Computed values

r2SCAN run on Ag0.1Cu0.9GaO2 [R-3m, no. 166], random substitutional alloy finished: mixing energy = 4.6 meV per atom, interaction parameter of mixing Ω_mix = 0.203 eV per shared site, density ρ = 6.41 g/cm^3, (V − V_Vegard)/V_Vegard = 0.0 %
HSE06 run on AlN, defect pair of a C-on-N substitution and a Ti-on-Al substitution finished: pair binding energy (Fermi level in the middle of the gap, energy cost of separating the pair) = 1.22 eV, pair binding energy (Fermi level at the conduction band minimum, energy cost of separating the pair) = -0.57 eV, pair binding energy (neutral pair from neutral constituents, energy cost of separating the pair) = 3.10 eV
r2SCAN+U run on LaNi0.5Fe0.5O3 [R-3c, no. 167], random substitutional alloy (remark: The cell didn't keep the structure that is given, since the atoms of one kind of site moved 0.15 Å together, so its values are those of a distorted form; One of its two starts of the spins gave no result, and may have been far lower, so its energies are only upper limits) finished: average length of the nickel–oxygen bonds in this structure = 1.98 Å, average length of the iron–oxygen bonds in this structure = 1.97 Å
r2SCAN run on (101) Al2WO6 surface [P42/mnm, no. 136], outermost layer O, subsurface Al, O, O and W, from the bulk band edges finished: VBM depth below vacuum = 6.97 eV